Computed values

BiPd2Ca2 (No. 71) was studied in r²SCAN, where its DOS(E_F) (with SOC) equals 0.38 per eV per atom.
Within r²SCAN, NiDyB4 (No. 139) is found to have a first-neighbor distance r(B–B) of 1.68 Å, a shortest Ni–B distance of 2.07 Å and a shortest Dy–B distance of 2.75 Å.
AlNiLa3 (No. 136) was studied in r²SCAN, where its worst-axis ρ_0λ equals 30.7 ×10⁻¹⁶ Ω m² and its spin polarization of the current equals 5 %.
Within r²SCAN, Rh3Mn2Nb (No. 65) is found to have a total magnetic moment per atom of 1.6 μB/atom.
Within r²SCAN, Au4AgSr2Ge3 (No. 115) is found to have an ε″ (interband, 3 eV) of 8.2 and an ε″ (interband, 5 eV) of 5.9.
C14H14O3P2S (No. 2) was studied in r²SCAN+rVV10, where its ΔE_hull equals 138 meV per atom, its atomization energy per atom equals 4.97 eV atom⁻¹ and its ρ equals 1.55 g/cm3.
Within r²SCAN, Au3IrBa7 (No. 8) is found to have an average Bader volume of Ba of 36.4 Å³, an average Bader volume of Ir of 43.0 Å³ and an average Bader volume of Au of 48.0 Å³.
LuUO4 (R-3m) was studied in r²SCAN+U shifted to the HSE06 gap, where its E_onset (direct absorption, α = 1/μm) equals 2.93 eV, its calculated excess of the optical onset over the energy gap equals 0.25 eV, its E_onset (direct absorption, α = 10/μm) equals 4.63 eV, its absorption coefficient at 589 nm from direct transitions equals 0.00 per μm and its limiting efficiency of a 0.5-micrometre-thick solar cell based on the direct absorption spectrum equals 4.9 %.
Within r²SCAN, RuPrSi2 (No. 11) is found to have a single-crystal elastic constant C44 of 70.3 GPa, a single-crystal elastic constant C55 of 67.0 GPa, a single-crystal elastic constant C66 of 80.8 GPa, a single-crystal elastic constant C15 of -13.8 GPa, a single-crystal elastic constant C25 of 21.8 GPa and a single-crystal elastic constant C35 of -19.0 GPa.
DyI3O9 (No. 14) was studied in r²SCAN, where its energy offset between the first and second valence bands equals 0.00 eV.
Within r²SCAN, K2NiS2 (Immm) is found to have a calculated band gap E_g of 0.9 eV.
Within r²SCAN+rVV10, CsCaAsI6 (P312) is found to have a per-atom electron population of the occupied Cs(5p) states of 6.0, a centre of gravity of the occupied Cs 5p states with respect to the top of the valence band of -7.25 eV, a per-atom electron population of the occupied As(4s) states of 2.0, a centre of gravity of the occupied As 4s states with respect to the top of the valence band of -9.68 eV, a per-atom electron population of the occupied As(4p) states of 2.6 and a per-atom electron population of the occupied I(5p) states of 5.4.